When Cu2 Ge1 Sn1 Te4 (I4̄2m) is calculated with GGA-PBEsol, the lowest optical phonon frequency at Γ (imaginary shown as negative) is 23.58 cm-1.
We ran r2SCAN+D3(BJ)-ATM on K1 Nb1 O3 (Amm2) (biaxial ε∥ = +1.6%, (010) plane) and found that its lowest optical phonon frequency at Γ (imaginary shown as negative) is -180.2 cm-1, its mean clamped-ion dielectric constant is 4.907 and its directionally averaged long-wavelength refractive index is 2.215. As measured, unstrained K1 Nb1 O3 (Amm2) has an electronic permittivity of 4.69 and a refractive index of 2.3.
When As3 B2 Ga4 Sb3 (P3m1) (biaxial ε∥ = +1.5%, (0001) plane) is calculated with GGA-PBEsol (remark: without LO-TO splitting), the highest optical phonon frequency at Γ is 623 cm-1.
When SrLaAg2Bi2 (P-3m1) is calculated with GGA-PBEsol, the density of states within about 0.2 eV of the Fermi energy is 0.421 states/eV per atom, the Voigt–Reuss–Hill shear modulus is 23.46 GPa, the Hill Young's modulus EH is 60.45 GPa, the C11 is 99.17 GPa, the C12 is 38.51 GPa and the C13 is 36.64 GPa.
We ran GGA-PBEsol on Hf1 Mg1 O3 (R3̄) and found that its birefringence Δn (ne − no) is -0.151.
When Co2 Mn1 Pb1 (Fm3̄m) is calculated with HSE (remark: doubtful; without LO-TO splitting), the highest optical phonon frequency at Γ is 191 cm-1.
When O3 Sr1 Zr1 (Pnma) (biaxial ε∥ = -1%, (001) plane) is calculated with evGW0@r2SCAN, the calculated VBM–CBM gap is 5.7 eV.
When S4 V1 Y1 (P1̄) (at 2 GPa) is calculated with r2SCAN+D3(BJ), the volume per atom is 23 Å³ per atom.
When Ba1 La2 O5 Zn1 (I4/mcm) is calculated with GGA-PBEsol, the mean clamped-ion dielectric constant is 4.904, the directionally averaged long-wavelength refractive index is 2.215 and the birefringence Δn (ne − no) is -0.029.
When Au2 Cd1 Y1 (Fm3̄m) is calculated with PET-OMat-S (machine-learned potential), the volume per atom is 21 Å³ per atom.
We ran HSE on Co1 Ir1 V1 (P6₃/mmc) and found that its volume per atom is 12 Å³ per atom.
When B2 Ga1 P3 (P3m1) (biaxial ε∥ = -1.6%, (0001) plane) is calculated with DFT-LDA, the energy difference ΔE with respect to the unstrained lattice is 5.571 meV per atom.